Simulation summary

* In2GeTe in #122, compare: mixture: PBEsol PBEsol equilibrium volume 32.24 Å^3/atom, formation energy calculated with the PBEsol functional -0.103 eV per atom
* LaNiSb2 in P4/nmm, (201) surface, no spin: r²SCAN+rVV10 (remark: perhaps lowered by a distortion) E_surf 0.99 J m⁻²
* InGeO3 in P-31m, (0001) surface: band alignment in G0W0 (on r²SCAN's bands) (remark: about 0.5 eV less on a face of like energy) CBM energy above the H⁺/H₂ redox level at pH 7 (G₀W₀) -0.08 eV, G₀W₀ minimum band-edge margin for overall water splitting at neutral pH on the lowest-energy surface -0.08 eV
* CaVSiO5 in #14: HSE06 largest site-resolved magnetic moment 0.72 μ_B, saturation magnetisation μ_0M_s 0.00 T, FM stabilisation energy against the most favourable competing order -1 meV per magnetic atom
* ordered Mg0.5Zn0.5Te0.5Se0.5 in #156: r²SCAN+rVV10 formation energy per atom -0.96 eV per atom
* TbSnO3Cl in C2/m: the study of doping limits (r²SCAN, against HSE06's band edges) CBM energy minus n-type Fermi-level pinning energy 0.50 eV, p-type doping limit above the VBM 1.24 eV
* La2Ni3Ge in #187: r2SCAN crystallographic density Dx 7.24 g/cm3, energy relative to competing phases 30 meV per atom, atomization energy per atom 4.78 eV per atom, density of states at the Fermi level 0.52 per eV per atom
* ordered Mg0.75Zn0.25S in #31, nonmagnetic calculation: r2SCAN crystallographic density Dx 2.53 g/cm3, atomization energy per atom 3.77 eV per atom